Calculated properties

Calculations on a neutral Nb antisite on the Pt site (site 4 of 4) in Nb1 Pt9 Zr2 in P4/mmm, #123 (pure-element reservoirs, 24-atom supercell) with r2SCAN meta-GGA yield a formation enthalpy of 0.24 eV.
Calculations on a neutral Ag vacancy (next to 9 Ag and 3 Cu) in Ag3Cu2 in R-3m (35-atom cell, Ag-rich) with DFT-LDA (remark: doubtful: it includes the strain energy of another functional's geometry) yield a formation enthalpy of 1.63 eV.
Calculations on Ca1 Pd9 Zr2 in P4/mmm, #123 with HSE06 hybrid DFT yield a DOS near E_F (about ±0.4 eV) of 0.218 states/eV per atom.
Calculations on Cu2 Fe1 Pd8 in C2/m, #12 with r2SCAN meta-GGA yield a magnetic moment of 0.51 Bohr magnetons per atom.
With DFT (PBEsol), we obtain for a (001)-oriented slab of C1 Sb2 Ti4 (slab thickness of about 14 Å, surface indexed in the ordered cell) a vacuum work function of 3.74 eV.
Calculations on NaMnSi2O6 in C2/c with r2SCAN+rVV10 yield a maximum local spin moment of 3.441 μ_B.
Calculations on Al2 Cu3 Ti1 in P6₃/mmc, #194 with r2SCAN meta-GGA yield a lattice parameter a of 4.103 Å, a c-axis length of 11.10 Å, a crystal density of 6.002 g/cm^3, a nearest-neighbor distance averaged over all atoms of 2.491 Å and a minimum distance between any two atoms of 2.422 Å.
Calculations on Ag1 Cu3 O8 Sc4 in Imm2, #44 with r2SCAN meta-GGA yield an average distance from Ag to its 2 nearest neighbors of 2.036 Å.
With r2SCAN+D3(BJ), we obtain for a neutral Hf monovacancy (site 2 of 4) in Hf4 S1 Se5 Te2 in P3m1, #156 (pure-element reservoirs, 36-atom supercell) a formation enthalpy of 5.06 eV.
Calculations on the (10-10) facet of As1 Na1 Rb2 in P6₃/mmc, #194 (9.3 Å thin film) with r2SCAN+D4 yield a valence band maximum below the vacuum level of 2.18 eV.
Calculations on a Mg substitutional on Al in aluminum niobate (AlNbO₄) in P2/c, #13 (1 out of 8) with HSEsol (remark: doubtful: the k-mesh, or the interpolation on it, may be too coarse) yield a calculated width of the largest electronic gap close to E_F of 4.633 eV, a total spin moment m_s of the cell of 0.255 μ_B and a maximum local spin moment of 0.029 μ_B.
With r2SCAN meta-GGA, we obtain for a Se substitutional on Ag in orthorhombic AgCNS (1 out of 8) (remark: doubtful: the result may have an error that comes from the set-up or the analysis) a maximum local spin moment of 0.168 μ_B.
With optB88-vdW, we obtain for a nanosheet of Hf1 Se4 Te1 in C2/m, #12 (3 monolayers) an EA of 4.98 eV.
Calculations on ZnCr2GeO6 in R3 with vdW-DF-C09 yield a maximum local spin moment of 2.836 μ_B.
Calculations on the (10-10) surface of Sc3Ir2Co in P-3m1 (11.6 Å film) with DFT (PBEsol) yield a magnetic moment of 0.03 Bohr magnetons per atom.
With SOGGA, we obtain for Al11InSb12 in Cm (remark: doubtful: it includes the strain energy of another functional's geometry) a formation energy per atom of 0.04 eV/atom.
Calculations on Au4 Ca5 Pd1 in P4/mmm, #123 with DFT (PBEsol) (remark: doubtful) yield a DOS near E_F (about ±0.2 eV) of 0.588 states/eV per atom.
With r2SCAN meta-GGA, we obtain for a Ni substitutional on Co (11-fold site) in Co2 Cu1 Sn2 in P2/c, #13 (1 out of 12) a lattice parameter a of 4.085 Å, a b of 7.153 Å, a c-axis length of 5.197 Å, a mean distance between the dopant and its 11 nearest neighbours of 2.643 Å and a ΔV_atom/V_atom of 0.217 %.
Calculations on a Bi substitutional on Ti in O1 Ti6 in C2/m, #12 (1 out of 24) with DFT (PBEsol) yield a DOS near E_F (about ±0.4 eV) of 0.968 states/eV per atom.
With r2SCAN+rVV10, we obtain for a neutral O monovacancy (site 2 of 2) in Ni3 O6 Pt1 in R3, #146 (40-atom supercell) a calculated width of the largest electronic gap close to E_F of 0.323 eV and a calculated HOMO-LUMO gap of 0.323 eV.
With HISS, we obtain for a neutral Al monovacancy in Al1 C2 Sn1 Ti4 in P-6m2, #187 (32-atom supercell) a DOS near E_F (about ±0.4 eV) of 0.377 states/eV per atom.
Calculations on Ba2Cd in I4/mmm with MACE-MPA-0 (machine-learned potential) yield a formation energy per atom of -0.24 eV/atom.
With DFT (PBEsol), we obtain for Au2Ag7PdSn2 in Cm a volume of 17.4 A^3/atom.
Calculations on Al3 Ga1 La3 in Imm2, #44 with PET-MAD-S 1.6 (machine-learned potential) (remark: doubtful: it relaxed to a cell whose proportions differ from the given one's by over 8%) yield a transverse sound velocity v_t of the polycrystalline aggregate of 2.090 km s⁻¹ and a Debye temperature from elastic constants of 232.3 K.
Calculations on Ag7 Ca3 Zn2 in R-3m, #166 with DFT (PBEsol) yield a formation energy per atom of -0.25 eV/atom.
With r2SCAN meta-GGA, we obtain for Co2 P2 Th1 in P4/nmm, #129 a magnetic moment of 0.13 Bohr magnetons per atom.
With r2SCAN meta-GGA, we obtain for the (001) facet of Al1 Ba2 Li1 S4 in P2₁/m, #11 (15.6 Å thin film) a valence band maximum below the vacuum level of 4.34 eV.
With HSE06 hybrid DFT, we obtain for the (11-20) facet of Co1 Ni3 Ru2 in P3m1, #156 (5.2 Å thin film) a calculated energy gap of 0.00 eV.
With PET-MAD-S 1.6 (machine-learned potential), we obtain for Ca1 Ir1 P1 in P2₁3, #198 a formation energy per atom of -1.14 eV/atom.
Calculations on Ga2 Ir3 Zn1 in P4/mmm, #123 with r2SCAN meta-GGA yield a formation energy per atom of -0.42 eV/atom.
Calculations on the (110) surface of Sn3Se4 in C2/m (3.8 Å film) with DFT-LDA yield a valence band maximum below the vacuum level of 5.08 eV.
Calculations on Fe2Co3 in R-3m with DFT (PBEsol) (remark: not the ground state) yield a volume of 10.5 A^3/atom.